Formula & Symmetry & System & Theory & Valence band maximum below the vacuum level [eV] \\
\hline
ilmenite-type NaBiO$_{3}$ & - & (0001) slab & DFT-r2SCAN & 6.05 \\
Y$_{2}$MgSe$_{4}$ & C2/m, No. 12 & (10-3) slab & r²SCAN+rVV10 & 6.18 \\
Bi$_{2}$Mn$_{4}$O$_{9}$ & C2/c, No. 15 & (010) slab & DFT-r2SCAN & 4.71 \\
AlCrO$_{3}$ & R-3, No. 148 & (01-12) slab & r²SCAN+U & 5.82 \\
MgZnScAlS$_{5}$ & P2$_{1}$/m, No. 11 & (001) slab & r²SCAN+rVV10 & 7.15 \\
Sr$_{2}$BeSi$_{2}$O$_{7}$ & P-42$_{1}$m, No. 113 & (201) slab & DFT-r2SCAN & 5.66 \\
Rb$_{3}$NbTe$_{4}$ & I-43m, No. 217 & (100) slab & r²SCAN+rVV10 & 5.15 \\
Al2Ge2O7 & P-1 & (010) surface & DFT-r2SCAN & 7.74 \\
SbO$_{2}$F & C2/c, No. 15 & (100) slab & DFT-r2SCAN & 8.86 \\
Cs$_{2}$CoBr$_{4}$ & Pnma, No. 62 & (001) slab & r²SCAN+rVV10 & 5.15 \\
Cs$_{2}$CuGaCl$_{6}$ & Fm-3m, No. 225 & (111) slab & DFT-r2SCAN & 4.96 \\
MnSiO$_{3}$ & R-3, No. 148 & (0001) slab & r²SCAN+U & 3.89 \\